Simulation summary

Ti2MnAg [P4/mmm] by r2SCAN meta-GGA (remark: metallic, and in good metals electrons carry most of the heat) → bulk-to-shear modulus ratio 3.00, longitudinal acoustic velocity 5.34 km s⁻¹, transverse elastic wave velocity v$_{t}$ 2.57 km s⁻¹, mean acoustic wave velocity 2.88 km s⁻¹, Debye temp. 347 K, κ$_{L}$,min 0.95 W/(m·K)
C10H26Co3N4O20P4 [P-1] by r2SCAN+U+rVV10 shifted to the HSE06 gap → direct-transition absorption onset at α = 1 × 10⁴ cm⁻¹ 5.07 eV, calculated optical absorption onset relative to E$_{g}$ 0.27 eV, direct-transition absorption onset at α = 10 × 10⁴ cm⁻¹ 6.13 eV, optical absorption coefficient for vertical transitions at a wavelength of 589 nm 0.00 per μm, ideal solar conversion efficiency of a 0.5 micron thick PV cell without phonon-assisted absorption 0.0 %
Ba2LaMoO6 [C2/m] by HSE06 hybrid DFT → calculated smallest direct gap 1.45 eV
MgAg [Pnma] by r2SCAN meta-GGA → formation energy per atom -0.17 eV/atom; vs observed: MgAg (Pm-3m): formation enthalpy = -37 kJ/mol, or -0.19 eV/atom